| Compound | Space group | Case | Method | Remark | Energy relative to the P-6m2 ordering with 0% unlike pairs [meV/atom] |
|---|---|---|---|---|---|
| Cs<sub>2</sub>AgAuS<sub>2</sub> | No. 51 | - | HISS+SOC | doubtful: it includes the strain energy of another functional's geometry | -1.164 |
| ordered W<sub>0.5</sub>Mo<sub>0.5</sub>S<sub>2</sub> | No. 187 | P-6m2 order with 50% unlike pairs | optB88-vdW | doubtful: it includes the strain energy of another functional's geometry | -1.788 |
| K<sub>2</sub>AgAuS<sub>2</sub> | No. 187 | P-6m2 order with 50% unlike pairs | HSEsol+SOC | doubtful: it includes the strain energy of another functional's geometry | 1.593 |
| ordered W<sub>0.5</sub>Mo<sub>0.5</sub>Se<sub>2</sub> | No. 187 | P-6m2 order with 50% unlike pairs | GFN1-xTB (tight binding) | doubtful: it relaxed to a cell whose proportions differ from the given one's by over 8% | 3.187 |